C₁₆H₁₂F₂N₂O (P1̄) by r2SCAN+rVV10 -> volume per atom 9.4 Å³/atom
intermetallic Nb₅Ru₆Al (Immm) by r2SCAN meta-GGA -> Im ε_inter at ħω = 0.5 eV 63, Im ε_inter at ħω = 0.75 eV 43, Im ε_inter at ħω = 1 eV 33, Im ε_inter at ħω = 1.25 eV 32, Im ε_inter at ħω = 1.5 eV 31, Im ε_inter at ħω = 2 eV 33
C₃H₈NNaO₆S (P2₁/c) by r2SCAN+rVV10 -> per-atom electron population of the occupied C(2p) states 2.6, carbon 2p band centre (filled states only, valence band top at zero) -5.23 eV, per-atom electron population of the occupied O(2p) states 4.9, oxygen 2p band centre (filled states only, valence band top at zero) -2.83 eV, per-atom electron population of the occupied N(2p) states 4.0, nitrogen 2p band centre (filled states only, valence band top at zero) -6.79 eV
intermetallic HfZn₄ (Imma) by r2SCAN meta-GGA -> intraband plasma frequency 4.27 eV, square root of the mean-square Fermi velocity 5.21 ×10⁵ m/s, ρ·λ 15.9 ×10⁻¹⁶ Ω m², minimum plasma energy ħω_p 4.13 eV, maximum Drude plasma frequency 4.53 eV, best-axis ρλ 15.3 ×10⁻¹⁶ Ω m²
potassium copper manganese chloride KCu₂MnCl₆ (C2/c) by r2SCAN+U+rVV10 -> mean Bader charge on potassium atoms 0.86 e, mean Bader charge on copper atoms 0.87 e, mean Bader charge on manganese atoms 1.41 e, mean Bader charge on chlorine atoms -0.67 e
intermetallic Mg₂AgGaAl (P2₁/m) by r2SCAN meta-GGA -> V_zz at the Al nucleus -0.94 ×10²¹ V/m², electric field gradient asymmetry η at the aluminum nucleus 0.13, magnitude of C_Q(Al) 3.32 MHz, frequency of the uppermost Al NQR line 0.993 MHz
vanadium rhodium germanide V₂Rh₃Ge (Cmmm) by r2SCAN meta-GGA -> net spin moment 0.13 μB per atom
intermetallic Y₂ScMg₈ (C2/m) by r2SCAN meta-GGA -> stiffness coefficient c11 92.7 GPa, stiffness coefficient c12 29.3 GPa, stiffness coefficient c13 3.3 GPa, stiffness coefficient c22 80.5 GPa, stiffness coefficient c23 23.9 GPa, stiffness coefficient c33 96.4 GPa